First-principles data

NbAlCo [P6$_3$/mmc] by SevenNet-l3i5 (machine-learned potential) → lowest optical phonon at the zone centre (negative if imaginary) -41.67 cm⁻¹